{"formula": "InGaAl4As6", "sg": "P2", "case": "point defect Sb(As) (next to 4 Al), substituted fraction x = 1/12", "xc": "DFT (LDA)", "remark": "doubtful: it includes the strain energy of another functional's geometry", "ΔE_sub [eV]": 0.78}
{"formula": "zirconium diselenide (ZrSe2)", "sg": "P2_1/c", "case": "point defect N(Se) (4-fold site), substituted fraction x = 1/16", "xc": "DFT-PBEsol", "ΔE_sub [eV]": 1.27}
{"formula": "Zn3S2Se", "sg": "R3", "case": "Al substituting for Zn (site 4 of 4), 1 in 12", "xc": "DFT-PBEsol", "ΔE_sub [eV]": 1.11}
{"formula": "Li2IrReO6", "sg": "R3", "case": "point defect Ta(Re), substituted fraction x = 1/4", "xc": "RPBE", "remark": "doubtful: it includes the strain energy of another functional's geometry", "ΔE_sub [eV]": -3.16}